| compound | symmetry | case | theory | result |
|---|---|---|---|---|
| CrTa2Se2S4(0001) surface | R3m, rhombohedral | top layer Se, then Cr and, on the other side, top layer S, then Ta, S and S | r2SCAN+rVV10 | mean surface energy 0.19 J/m²; cleavage energy 23.2 meV/Å²; mean tensile surface stress averaged over directions 0.0 N/m |
| InGaO3 | R-3 | (10-11) surface, ending in O over Ga | r2SCAN | filled surface states above valence top 0.63 eV; tensile surface stress averaged over directions 0.4 N/m |
| rubidium zirconium fluoride Rb2ZrF6 | P-3m1, trigonal | (10-10) face, top layer RbF, then 2 F | r2SCAN | tensile surface stress averaged over directions 0.1 N/m |
| Co0.233Ru0.767Ga | Pm-3m | random alloy | r2SCAN | mixing energy 1.4 meV/atom; interaction parameter 0.016 eV per shared site; density 10.17 g/cm³; volume above Vegard's law 0.8 % |